bilayer with SnS$_{2}$ on top of CdI$_{2}$ by r²SCAN+rVV10 with HSE06 band edges -> electron barrier from the lower sheet into the upper -1.368 eV